Computed values

crystal; system; method; remark; result
a free-standing (100) film of 4 cation layers cut from non-polar orthorhombic (Pbcn) HfO2; indexed on a 4.9 × 5.7 × 5.2 Å cell, bare; r2SCAN on r2SCAN+rVV10 geometries; not checked against measurements; "surface energy per unit area (mean of both faces) 2.11 J m-2; total energy relative to the bulk m-phase (P21/c) 1072.2 meV per cation; parent bulk phase energy with the monoclinic (P21/c) bulk set to zero 92.7 meV per cation; absolute electrostatic potential energy difference between the vacuum regions on either side of the slab 0.00 eV"
a free-standing (101) film of 12 cation layers cut from polar orthorhombic (Pca21) ZrO2; polar axis c, 1×2 cell, with 1 × (O²⁻ added on the positive face and O²⁻ taken off on the negative face) per 74 Å² cell; r2SCAN on r2SCAN+rVV10 geometries; not checked against measurements; "surface energy per unit area (mean of both faces) 1.72 J m-2; total energy relative to the bulk m-phase (P21/c) 382.2 meV per cation; parent bulk phase energy with the monoclinic (P21/c) bulk set to zero 50.0 meV per cation; vacuum level step across the film (positive-polarization side minus negative-polarization side) 0.59 eV"